Computed values

crystal & space group & theory & remark & result \\
\hline
cubic InSr$_{26}$O$_{27}$ & No. 225 & r2SCAN0 & - & theoretical E$_g$ 1.98 eV \\
orthorhombic TiTbO$_3$ & No. 62 & r²SCAN & 4f levels left out & theoretical direct band gap 0.26 eV \\
orthorhombic Y$_2$Te$_5$ & No. 63 & HSE06 & - & cell volume per atom 30.1 A^3/atom \\
tetragonal Ga$_2$SiTe & No. 122 & r²SCAN & - & mass per unit volume 4.75 g/cc; energy above the lowest-energy combination of other phases 25 meV atom⁻¹; E$_{coh}$ 3.35 eV per atom \\